DFT results

At the r2SCAN+rVV10 level, the reaction Zr(CF3COO)4* → Zr vacancy + Zr(CF3COO)4(g) at a top Zr atom (originally bonded to 6 F) on β-ZrF4(100) (1.54 nm² cell) (remark: not checked against measurements; a state may be metastable) shows a desorption energy of the etch product of 4.55 eV. At the RPBE//rev-vdW-DF2 level, the reaction AlH(CH3)* → AlH* + CH3* on Al/Co-terminated CoAl(110) shows an activation barrier from the adsorbed reactant of 1.82 eV. According to HSE06 + one-dimensional multiphonon theory, the (As$_{Si}$–H$_{i}$) defect complex in low quartz (O$_2$Si) (spin magnetic moments of 1 and 0 μB in charge states +1 and 0, respectively, metastable in charge state +1) (remark: it has rearranged away from the named sites; one charge is never the lowest (negative U); from an extrapolated curve; such values missed their lab check badly, and real capture can be far faster) has a direct multiphonon capture cross-section at 300 K (hole capture at charge 0) of 2.6e-15 cm², a direct multiphonon capture cross-section at 150 K (hole capture at charge 0) of 3.7e-15 cm², a direct multiphonon capture cross-section at 450 K (hole capture at charge 0) of 2.1e-15 cm², a direct multiphonon capture coefficient at 300 K (hole capture at charge 0) of 1.5e-08 cm³/s and an activation energy of the capture cross-section near 300 K (hole capture at charge 0) of -0.01 eV. According to r2SCAN, an O atom (bonded to 3 In and 1 Ga; 2.85 Å from the defect) at interstitial H (charge -1; as a hydroxyl; nearest metals Ga at 2.6 Å, Zn at 2.6 Å, Zn at 2.8 Å, In at 2.9 Å and In at 3.1 Å) in amorphous InGaZnO4 (remark: such values missed their lab check; a learned potential made the glass; metals trap two of the electrons, and in HSE06 such forms are almost never as stable as charge +1) has a quadrupole coupling C_Q of ¹⁷O of 2.73 MHz and a field-gradient asymmetry η of 0.87. At the r2SCAN ΔSCF on r2SCAN+rVV10 geometries level, a surface Zr atom (bonded to 6 O, and to O of the adsorbate; 1.6 Å below the adsorbate-free surface's top heavy atom; one of 2 alike) beside the adsorbed product of the step O-H* + MoO2Cl2 → O-MoO2Cl* + HCl on hydroxylated ($\bar{1}$11) surface of monoclinic ZrO$_2$ with 4.5 bridging OH groups per nm² (at a coverage of 0.75/nm²) (remark: its lab check passed, but had no case like this; its calibration, in a metal, may not carry over; the product may have lower forms; less sure for a transition metal in a compound) shows a core-level Zr 3d5/2 binding energy (from the vacuum level of the adsorbate-free surface, calibrated to one measured line) of 186.15 eV. At the r2SCAN+rVV10 level, Al,Si-codoped polar orthorhombic (Pca2_1) Hf$_{0.5}$Zr$_{0.5}$O$_2$ with Al on 6.25% and Si on 3.12% of the cation sites and compensating vacancies on 1.56% of the O sites (fully relaxed, single Zr$_{15}$Hf$_{14}$Al$_2$SiO$_{63}$ SQS) (remark: the polar phase is strongly distorted) shows an effective coordination number of Al of 5.0, a mean bond length of Al of 1.891 Å, an effective coordination number of Hf of 6.4, a mean bond length of Hf of 2.117 Å, an effective coordination number of Zr of 6.4 and a mean bond length of Zr of 2.133 Å. At the HSE06 on r2SCAN geometries level, a Ga atom (neighbours O at 1.84, 1.86 and 1.89 Å; H at 1.81 Å; nearest metal Ga at 2.73 Å; 1.75 Å from the defect) at an O vacancy holding one H (charge 0; as H on metal; the missing O was bonded to 3 Ga; nearest metals Ga at 1.7 Å, Ga at 1.8 Å, Ga at 1.9 Å, Ga at 3.3 Å and Ga at 3.3 Å) in amorphous Ga$_2$O$_3$ (a-Ga$_2$O$_3$) (remark: not checked against measurements; a learned potential made the glass; this method's Ga and In couplings were 30 to 70% too small in two measured radicals; the isotropic part lacks core polarization; this form is never the stable one in HSE06) shows an isotropic ⁶⁹Ga hyperfine coupling of 342 MHz, a principal ⁶⁹Ga hyperfine value (smallest in size) of 318 MHz, a principal ⁶⁹Ga hyperfine value (middle in size) of 319 MHz and a principal ⁶⁹Ga hyperfine value (largest in size) of 389 MHz. According to a collision-limit estimate on PBE0-D3(BJ) with Lindemann falloff, the gas-phase reaction Cu(Me-amd) → Cu + Me-amd (Me-amd: N,N'-dimethylacetamidinate) (remark: not checked against measurements) has a log10 of an upper bound on the rate constant in s⁻¹ (300 °C, in 100 Pa of N2) of -5.2.